First-principles data

vdW-DF-C09 gives MoTlOCl4 (C2) (+0.75% biaxial strain in the (100) plane) a largest local spin magnetic moment μ_spin of 0.724 μ_B, an E_strain of 0.474 meV per atom and an avg. in-plane stress (+ = tension) of 0.412 GPa.

BEEF-vdW predicts that orthorhombic NiCoB2 (Amm2) has a density of states N(E) averaged over approximately E_F ± 0.2 eV of 0.529 states/eV per atom, a mean magnitude of the group velocity on the Fermi surface of 3.211 10⁵ m/s, an unscreened plasma energy averaged over polarisation directions of 4.742 eV and a ρ × λ (directional average) of 8.230 10⁻¹⁶ Ω m².

PBEsol gives rhombohedral Ga2InS2 (R3m) a minimum optical phonon frequency ω_min at the Γ point (imaginary modes negative) of 78.53 cm⁻¹.

PBEsol predicts that Sr4PBiO (I4mm) has a minimum optical phonon frequency ω_min at the Γ point (imaginary modes negative) of 55.68 cm⁻¹.

r2SCAN predicts that rhombohedral Ga2In3P2As3 (R3m) has a minimum optical phonon frequency ω_min at the Γ point (imaginary modes negative) of 37.01 cm⁻¹.

LDA predicts that stannite Cu2CdSnS4 (I-42m) (at 1.5 GPa) has a mean atomic volume of 19.9 Å³ per atom.

LC-ωPBE gives Pb4P2IBr (P2/m) a mean atomic volume of 30.2 Å³ per atom.

r2SCAN gives MgAu2S4 (I41/a) (remark: without LO-TO splitting) a top zone-centre optical mode of 377 cm⁻¹.